boron thiophosphate (BPS4) in I222, No. 23, B-site vacancy (V_{B}), under the most favorable growth conditions for the defect by r2SCAN+rVV10 with HSE06 band edges → formation energy with the Fermi level at midgap 1.32 eV
rhombohedral AgBiSe2 in R-3m, Bi vacancy, in the growth that favours it most by r2SCAN with HSE06 band edges (remark: further charges may be stable) → formation energy with the Fermi level at midgap 0.37 eV
ZnMoTeO6 in P21212, No. 18, O-site vacancy (V_{O}), on the 4c site with fractional coordinates (0.15, 0.28, 0.57) by DD-RSH-CAM → trap level Et − Ev (2+/+) 3.21 eV, trap depth Ec − Et (2+/+) 1.81 eV
AgVO3·H2O in Pnma, No. 62, F incorporated on the O sublattice (F_{O}), on the 4c site with fractional coordinates (0.45, 0.25, 0.84) by r2SCAN+rVV10 with HSE06 band edges (remark: further charges may be stable) → number of unpaired electrons per defect of charge +1 0.00, number of unpaired electrons per defect of charge 0 1